First-principles data

According to r²SCAN, Rh migration by the vacancy mechanism in TiN (Fm-3m) (on Ti's site, paired with a vacancy of Ti) (remark: not checked against measurements; activation energies built on it missed their lab check) has a migration barrier (in all three dimensions) of 2.97 eV and a top of the highest hop in which the guest moves (above the lowest guest-vacancy pair) of 1.29 eV.
At the r²SCAN level, diffusion of the pair of substitutional Cl and a vacancy on Cu sites along the (101)[010] symmetric tilt grain boundary in θ-CuAl2 (remark: not checked against measurements; the defect's lowest form includes an antisite, and might come apart; a path might leave an antisite behind; a lower structure of the clean boundary exists; a lower path may exist) shows a migration barrier (along [010]) of 2.46 eV, a migration barrier (along [-101]) of 2.46 eV, a migration barrier in the easiest direction minus the bulk's of 1.09 eV and a migration barrier in the easiest direction minus the bulk's, plus the segregation energy of -0.37 eV.
According to RPBE, diffusion of the pair of substitutional In and a vacancy on Al sites along the Σ5 (310)[001] symmetric tilt grain boundary in L12 Al3Sc (remark: not checked against measurements) has a migration barrier (along [001]) of 1.18 eV, a migration barrier (along [1-30]) of 1.94 eV, a migration barrier in the easiest direction minus the bulk's of 0.20 eV and a migration barrier in the easiest direction minus the bulk's, plus the segregation energy of -0.96 eV.
According to PBEsol, diffusion of H on interstitial sites along the (101) twin boundary in NiSi of MnP type (remark: not checked against measurements; some host atoms leave their sites in the lowest form) has a migration barrier (along [010]) of 0.87 eV, a migration barrier (along [-101]) of 0.94 eV, a migration barrier in the easiest direction minus the bulk's of 0.54 eV and a migration barrier in the easiest direction minus the bulk's, plus the segregation energy of -0.21 eV.
At the r²SCAN level, vacancy-mediated migration of Ir in ruthenium monosilicide (Pm-3m) (on Si's site, paired with a vacancy of Si) (remark: not checked against measurements; an upper bound; activation energies built on it missed their lab check) shows a migration barrier (in all three dimensions) of 1.99 eV and a top of the highest hop in which the guest moves (above the lowest guest-vacancy pair) of 1.70 eV.
According to RPBE on r2SCAN geometries, vacancy-mediated migration of Cd in vanadium nitride (P-6m2) (on V's site, paired with a vacancy of V) (remark: not checked against measurements; a structure wasn't relaxed in its final electronic state; activation energies built on it missed their lab check) has a migration barrier (within the (001) plane) of 2.53 eV, a upper bound on the migration barrier (in all three dimensions) of 2.80 eV and a top of the highest hop in which the guest moves (above the lowest guest-vacancy pair) of 1.24 eV.
According to r²SCAN, Mg hopping between interstitial positions in TiAlN2 (I41/amd) (an ordered alloy) (remark: not checked against measurements; a lower, disordered structure isn't counted) has a migration barrier (along [001]) of 1.55 eV, a migration barrier (in all three dimensions) of 1.57 eV, a solution energy at the highest saddle (against bulk Mg) of 10.11 eV, an energy of the true interstitial above the lowest form, where it takes a host atom's site of 1.20 eV and a migration barrier as a true interstitial, never resting on a host atom's site of 0.35 eV.
According to r²SCAN, vacancy-mediated migration of Pd in tantalum diboride (P6/mmm) (on Ta's site, paired with a vacancy of Ta) (remark: not checked against measurements; the ideal crystal is unstable in this method; activation energies built on it missed their lab check) has a migration barrier (within the (001) plane) of 5.11 eV, a upper bound on the migration barrier (in all three dimensions) of 7.71 eV and a top of the highest hop in which the guest moves (above the lowest guest-vacancy pair) of 0.51 eV.
According to RPBE on r2SCAN geometries, Cd hopping between interstitial positions in Ta4N3 (I4/mmm) (vacancy-ordered rock-salt structure) (remark: not checked against measurements) has a migration barrier (within the (001) plane) of 3.52 eV, a upper bound on the migration barrier (in all three dimensions) of 4.76 eV and a solution energy at the highest saddle (against bulk Cd) of 11.61 eV.
At the PBEsol on r2SCAN geometries level, Cd hopping between interstitial positions in trimolybdenum silicide (Pm-3n) (remark: not checked against measurements; a lower path may be missing) shows a migration barrier (in all three dimensions) of 1.98 eV and a solution energy at the highest saddle (against bulk Cd) of 10.15 eV.
According to PBEsol on r2SCAN geometries, vacancy-mediated migration of Cu in Ni2Al3 (P-3m1) (on Ni's site, paired with a vacancy of Ni) (remark: not checked against measurements; activation energies built on it missed their lab check) has a migration barrier (within the (001) plane) of 2.77 eV, a upper bound on the migration barrier (in all three dimensions) of 2.79 eV and a top of the highest hop in which the guest moves (above the lowest guest-vacancy pair) of 1.92 eV.
According to r²SCAN, vacancy-mediated migration of Na in silver (Fm-3m) (on Ag's site, paired with a vacancy of Ag) (remark: not checked against measurements) has a migration barrier (in all three dimensions) of 0.58 eV, a top of the highest hop in which the guest moves (above the lowest guest-vacancy pair) of 0.20 eV and a solute-vacancy binding energy (positive if they attract) of 0.09 eV.
According to r²SCAN, diffusion of the pair of substitutional Nb and a vacancy on Ni sites along the Σ5 (310)[001] symmetric tilt grain boundary in CsCl-type NiAl (remark: not checked against measurements; a lower path may exist) has a migration barrier (along [001]) of 2.22 eV, a migration barrier (along [1-30]) of 4.71 eV, a migration barrier in the easiest direction minus the bulk's of -0.53 eV and a migration barrier in the easiest direction minus the bulk's, plus the segregation energy of -2.90 eV.
According to r²SCAN, Os migration by the vacancy mechanism in Mo3Al (Pm-3n) (on Mo's site, paired with a vacancy of Mo) (remark: not checked against measurements; an upper bound; activation energies built on it missed their lab check) has a migration barrier (along [100]) of 3.51 eV, a upper bound on the migration barrier (in all three dimensions) of 3.59 eV and a top of the highest hop in which the guest moves (above the lowest guest-vacancy pair) of 2.52 eV.
According to RPBE on r2SCAN geometries, vacancy-mediated migration of Li in OsAl (Pm-3m) (on Os's site, paired with a vacancy of Os) (remark: not checked against measurements; an upper bound; activation energies built on it missed their lab check) has a migration barrier (in all three dimensions) of 2.77 eV and a top of the highest hop in which the guest moves (above the lowest guest-vacancy pair) of 1.14 eV.
At the HSE06 level, C migration by the vacancy mechanism in α-quartz GeO2 (P3121) (path: the lowest for long-range travel along one line, on O's site, paired with a vacancy of O, charge -2) (remark: not checked against measurements) shows a migration barrier of 2.96 eV.
At the RPBE on r2SCAN geometries level, vacancy-mediated migration of Si in dimolybdenum carbide (Pbcn) (on Mo's site, paired with a vacancy of Mo, axes a < c < b) (remark: not checked against measurements; activation energies built on it missed their lab check) shows a migration barrier (along [001]) of 2.82 eV, a upper bound on the migration barrier (in all three dimensions) of 2.93 eV and a top of the highest hop in which the guest moves (above the lowest guest-vacancy pair) of 2.82 eV.
At the optB86b-vdW on r2SCAN geometries level, Y migration by the vacancy mechanism in RhAl (Pm-3m) (on Rh's site, paired with a vacancy of Rh) (remark: not checked against measurements; an upper bound; activation energies built on it missed their lab check) shows a migration barrier (in all three dimensions) of 3.51 eV and a top of the highest hop in which the guest moves (above the lowest guest-vacancy pair) of 1.77 eV.
According to PBEsol on r2SCAN geometries, vacancy-mediated migration of Cd in tungsten carbide (P-6m2) (on C's site, paired with a vacancy of C) (remark: not checked against measurements; an upper bound; activation energies built on it missed their lab check) has a migration barrier (within the (001) plane) of 3.01 eV, a upper bound on the migration barrier (in all three dimensions) of 5.01 eV and a top of the highest hop in which the guest moves (above the lowest guest-vacancy pair) of 1.71 eV.
At the r²SCAN level, vacancy-mediated migration of vanadium in rhenium (P63/mmc) (on Re's site, paired with a vacancy of Re) (remark: not checked against measurements) shows a migration barrier (in all three dimensions) of 1.46 eV, a top of the highest hop in which the guest moves (above the lowest guest-vacancy pair) of 0.56 eV and a solute-vacancy binding energy (positive if they attract) of 0.14 eV.
At the PBEsol level, diffusion of the pair of substitutional S and a vacancy on Co sites in bulk CoSi2 (remark: the same calculation in r2SCAN missed its lab check; a path might leave an antisite behind) shows a migration barrier of 2.34 eV.
At the PBEsol on r2SCAN geometries level, vacancy-mediated migration of Be in niobium carbide (Fm-3m) (on Nb's site, paired with a vacancy of Nb) (remark: not checked against measurements; the ideal crystal is unstable in this method; activation energies built on it missed their lab check) shows a migration barrier (in all three dimensions) of 3.07 eV and a top of the highest hop in which the guest moves (above the lowest guest-vacancy pair) of 1.86 eV.
At the optB86b-vdW on r2SCAN geometries level, Ru migration by the vacancy mechanism in RhSi (Pnma) (on Rh's site, paired with a vacancy of Rh, axes b < a < c) (remark: not checked against measurements; activation energies built on it missed their lab check) shows a migration barrier (along [010]) of 2.76 eV, a upper bound on the migration barrier (within the (001) plane) of 2.91 eV, a upper bound on the migration barrier (in all three dimensions) of 3.47 eV and a top of the highest hop in which the guest moves (above the lowest guest-vacancy pair) of 2.76 eV.
At the r²SCAN level, Pt hopping between interstitial positions in bromellite (beryllium oxide) (path: the lowest for long-range travel within one plane, charge 0) (remark: not checked against measurements) shows a migration barrier of 1.16 eV.
According to optB86b-vdW on r2SCAN geometries, Sn migration by the interstitial mechanism in TaN (P-6m2) (remark: not checked against measurements; a lower path may be missing) has a migration barrier (within the (001) plane) of 4.27 eV, a upper bound on the migration barrier (in all three dimensions) of 4.84 eV, a solution energy at the highest saddle (against bulk Sn) of 18.81 eV and a migration barrier as a true interstitial, never resting on a host atom's site of 2.56 eV.
At the r²SCAN level, Na hopping between interstitial positions in zirconium disilicide (Cmcm) (axes c < a < b) (remark: not checked against measurements) shows a migration barrier (along [001]) of 1.10 eV, a migration barrier (within the (010) plane) of 1.12 eV, a upper bound on the migration barrier (in all three dimensions) of 3.49 eV and a solution energy at the highest saddle (against bulk Na) of 5.37 eV.
At the PBEsol on r2SCAN geometries level, vacancy-mediated migration of Ga in zirconium diboride (P6/mmm) (on Zr's site, paired with a vacancy of Zr) (remark: not checked against measurements; activation energies built on it missed their lab check) shows a migration barrier (within the (001) plane) of 4.76 eV, a upper bound on the migration barrier (in all three dimensions) of 8.67 eV and a top of the highest hop in which the guest moves (above the lowest guest-vacancy pair) of 4.76 eV.
According to optB86b-vdW on r2SCAN geometries, vacancy-mediated migration of Os in niobium nitride (P-6m2) (on N's site, paired with a vacancy of N) (remark: not checked against measurements; activation energies built on it missed their lab check) has a migration barrier (within the (001) plane) of 3.20 eV, a upper bound on the migration barrier (in all three dimensions) of 4.35 eV and a top of the highest hop in which the guest moves (above the lowest guest-vacancy pair) of 2.17 eV.
At the r²SCAN level, He migration by the interstitial mechanism in MgO (Fm-3m) (path: the lowest for long-range travel, charge 0) (remark: not checked against measurements) shows a migration barrier of 0.79 eV, a migration volume (positive if pressure raises the barrier) of 3.3 Å³, a slope of the migration barrier with tensile biaxial strain in the (001) plane (minimum over orientations) of -196 meV/%, a slope of the migration barrier with tensile biaxial strain in the (001) plane (maximum over orientations) of 28 meV/%, a slope of the migration barrier with tensile strain under uniaxial stress along [110] (minimum over orientations) of -134 meV/% and a slope of the migration barrier with tensile strain under uniaxial stress along [110] (maximum over orientations) of 13 meV/%.
According to PBEsol on r2SCAN geometries, Cr migration by the interstitial mechanism in Mo2N (I41/amd) (remark: not checked against measurements; the host's order may not be its lowest; the perfect host can distort, which makes this less sure) has a migration barrier (along [001]) of 0.09 eV, a migration barrier (in all three dimensions) of 0.19 eV and a solution energy at the highest saddle (against bulk Cr) of 4.80 eV.
At the RPBE level, diffusion of the interstitial N in bulk C11b MoSi2 (remark: not checked against measurements) shows a migration barrier of 0.87 eV.
At the r²SCAN level, vacancy-mediated migration of Cd in molybdenum phosphide (P-6m2) (on P's site, paired with a vacancy of P) (remark: not checked against measurements; activation energies built on it missed their lab check) shows a migration barrier (within the (001) plane) of 1.85 eV, a upper bound on the migration barrier (in all three dimensions) of 4.32 eV and a top of the highest hop in which the guest moves (above the lowest guest-vacancy pair) of 1.71 eV.